Computed values

We ran r²SCAN+U on Mn1 O7 P2 in P21, monoclinic and found that its electron DOS mass m_de is 5.6 mₑ, its effective density of states in the conduction band at 300 K is 3.4e+20 cm^-3, its energy distance to the next-lowest conduction band with the same spin orientation is 0.04 eV, its m_h is 14 mₑ, its m_h* (DOS) is 14 mₑ and its effective density of states in the valence band at 300 K is 1.3e+21 cm^-3.

We ran r²SCAN on Fe1 Rh2 Ta1 in P4/mmm, tetragonal and found that its d_NN(Fe–Rh) is 2.69 Å and its d_NN(Ta–Rh) is 2.69 Å.